First-principles data

SnGeSe4 (space group Pc, monoclinic), neutral interstitial Ge (Ge(i)), pure-element reservoirs, 36-atom supercell | HSE | formation energy: 1.24 eV
PtSeTe (space group P-3m1, trigonal), neutral interstitial Te (Te(i)), pure-element reservoirs, 24-atom supercell | PET-OMAD-S (machine-learned potential) (remark: doubtful: it includes the strain energy of another functional's geometry) | formation energy: 2.30 eV